Calculated properties

* Sn2ZrF8 (C2/m), sheet, 1 layer: r2SCAN+rVV10 (remark: doubtful) hole mass (harmonic mean over directions) 1.772 m_e
* L11-ordered AuCu, (11-20) slab, d_slab = 12.7 Å: r2SCAN+SOC (remark: doubtful: it includes the strain energy of another functional's geometry) surface energy 1.29 J/m²